Computed values

crystal; system; functional; remark; ΔIIR gained per cell (equal-height single line) [km/mol]
Si(001)-2×1 surface without adsorbates; gain peak (mostly the antisymmetric stretch of H bonded to Ge and Si) in the infrared difference spectrum (after less before, reacting groups only, field normal to the surface, 20 cm-1 line width) of the step Ge2H6(g) → Ge2H5* + H* (at the two atoms of one dimer (bare Si and bare Ge)), 2.4 nm² cell; r2SCAN+rVV10; "not checked against measurements; the product may have lower forms"; 140
Q³ α-cristobalite SiO2(101) surface (4.9 SiOH nm⁻²); gain peak (mostly the O-H stretch of weakly hydrogen-bonded OH bonded to Si) in the infrared difference spectrum (after less before, reacting groups only, field normal to the surface, 20 cm-1 line width) of the step O-SiMe3* + MoO2Cl2 → O-MoO2Cl* + SiMe3Cl (earlier: SiMe3(NMe2) binds at O-H and loses NMe2 as HNMe2), 1.6 nm² cell; r2SCAN+rVV10; "not checked against measurements; the product may have lower forms"; 3.4
hydroxylated α-Al2O3(1-102) surface with 4.1 terminal and 4.1 bridging OH groups per nm²; "gain peak (mostly the bend of OH bonded to three Al; the 2nd highest in wavenumber of 3 such) in the infrared difference spectrum (after less before, reacting groups only, field normal to the surface, 20 cm-1 line width) of the step O-H* + HfCl4 → O-HfCl3* + HCl, 1.2 nm² cell"; r2SCAN+rVV10; "not checked against measurements; the product may have lower forms"; 5.4
bare Al(111) surface; gain peak (mostly the antisymmetric C-H stretch of CH3 bonded to Si) in the infrared difference spectrum (after less before, reacting groups only, field normal to the surface, 20 cm-1 line width) of the step SiMe3(NMe2) → SiMe3* + NMe2*, 1.1 nm² cell; r2SCAN+rVV10; "not checked against measurements; the product may have lower forms"; 14
bare Mo(110) surface; gain peak (mostly the rock of CH3 bonded to C) in the infrared difference spectrum (after less before, reacting groups only, field normal to the surface, 20 cm-1 line width) of the step ZnEt2 → ZnEt* + Et*, 1.1 nm² cell; r2SCAN+rVV10; "not checked against measurements; the product may have lower forms"; 25
β-Si3N4(0001) functionalized with NH2 at 6.0/nm² and NH at 6.0/nm²; gain peak (mostly the symmetric C-H stretch of CH2 bonded to C and Ru) in the infrared difference spectrum (after less before, reacting groups only, field normal to the surface, 20 cm-1 line width) of the step Ru(dmbd)(CO)3 → Ru(dmbd)(CO)2* + CO (dmbd = 2,3-dimethylbutadiene), 1.5 nm² cell; r2SCAN+rVV10; "not checked against measurements; the product may have lower forms"; 27
bare Rh(111) surface; "gain peak (mostly the antisymmetric C-H stretch of CH3 bonded to Si; the lower in wavenumber of 2 such) in the infrared difference spectrum (after less before, reacting groups only, field normal to the surface, 20 cm-1 line width) of the step SiMe3(NMe2) → SiMe3* + NMe2*, 1.0 nm² cell"; r2SCAN+rVV10; "not checked against measurements; the product may have lower forms"; 8.3
bare Ru(0001) surface; "gain peak (mostly the antisymmetric C-H stretch of CH3 bonded to N; the lower in wavenumber of 2 such) in the infrared difference spectrum (after less before, reacting groups only, field normal to the surface, 20 cm-1 line width) of the step Ti(NMe2)4 → Ti(NMe2)3* + NMe2*, 1.0 nm² cell"; r2SCAN+rVV10; "not checked against measurements; the product may have lower forms"; 71
amorphous InGaZnO4 surface carrying 6.9 × 10¹⁴ OH/cm²; gain peak (mostly the antisymmetric C-H stretch of CH3 bonded to C) in the infrared difference spectrum (after less before, reacting groups only, field normal to the surface, 20 cm-1 line width) of the step O-AlMe(OiPr)* + H2O → O-Al(OH)(OiPr)* + CH4 (earlier: AlMe2(OiPr) monomer binds at O-H and loses Me as CH4), 1.2 nm² cell; r2SCAN+rVV10; "not checked against measurements; one small patch, and a learned potential made the glass; the product may have lower forms"; 1.8
bare Ir(111) surface; gain peak (mostly the umbrella of CH3 bonded to N) in the infrared difference spectrum (after less before, reacting groups only, field normal to the surface, 20 cm-1 line width) of the step Hf(NMe2)4 → Hf(NMe2)3* + NMe2*, 1.0 nm² cell; r2SCAN+rVV10; "not checked against measurements; the product may have lower forms"; 2.2
hydroxylated MgO(111) surface (13.1 bridging OH/nm²); gain peak (mostly the antisymmetric N-C stretch of CH3 bonded to N) in the infrared difference spectrum (after less before, reacting groups only, field normal to the surface, 20 cm-1 line width) of the step O-H* + Hf(NMe2)4 → O-Hf(NMe2)3* + HNMe2, 0.9 nm² cell; r2SCAN+rVV10; "not checked against measurements; the product may have lower forms"; 11
OH/H-terminated Ge(100)-(2×1) (one of each per dimer, all OH on the same side of the dimer row); "gain peak (mostly the antisymmetric C-H stretch of CH3 bonded to C; the lower in wavenumber of 2 such) in the infrared difference spectrum (after less before, reacting groups only, field normal to the surface, 20 cm-1 line width) of the step O-H* + Hf(NEtMe)4 → O-Hf(NEtMe)3* + HNEtMe, 1.3 nm² cell"; r2SCAN+rVV10; "not checked against measurements; the product may have lower forms"; 11